Computed values

Compound; Space group; Method; Remark; Result; observed
ThRhSn; P-62m, #189; r²SCAN; -; "density 11.13 g/cm^3; formation energy with respect to competing phases -113 meV per atom; E_coh 5.86 eV per atom; Fermi-level density of states 0.22 per eV per atom"; -
Gd2Mg7Ru; P4/mmm, #123; r²SCAN; the magnetic order is undecided; "highest magnetic moment on any atom 7.12 Bohr magnetons; saturation magnetisation μ_0M_s 0.71 T; magnitude of the spin polarization at the Fermi level 11 %; energy of the lowest non-ferromagnetic order relative to the ferromagnetic state 0.0 meV per magnetic atom"; -
walstromite (BaCa2Si3O9); -; r²SCAN; -; "density 3.71 g/cm^3; formation energy with respect to competing phases -8 meV per atom; E_coh 6.33 eV per atom"; density = 3.73 g/cm³ (walstromite, synthetic, X-ray cell)
LiFeSe2; I-42d, #122; r²SCAN+rVV10; -; "density 4.05 g/cm^3; E_coh 3.75 eV per atom"; -
RbNaPb2Se3; P1, #1; r²SCAN+rVV10; -; "density 5.77 g/cm^3; formation energy with respect to competing phases 59 meV per atom; E_coh 3.21 eV per atom"; -
YbPt3; Pm-3m, #221; PBE; -; "density 18.21 g/cm^3; formation energy with respect to competing phases 63 meV per atom; E_coh 5.32 eV per atom; Fermi-level density of states 2.80 per eV per atom"; -
CuMnVO5; C2/c; r²SCAN; -; "highest magnetic moment on any atom 3.19 Bohr magnetons; saturation magnetisation μ_0M_s 0.38 T; magnitude of the spin polarization at the Fermi level 100 %; energy of the lowest non-ferromagnetic order relative to the ferromagnetic state -32.7 meV per magnetic atom"; -
Y4C3; I-43d; r²SCAN+rVV10; -; net magnetization 0.00 Bohr magnetons per atom; -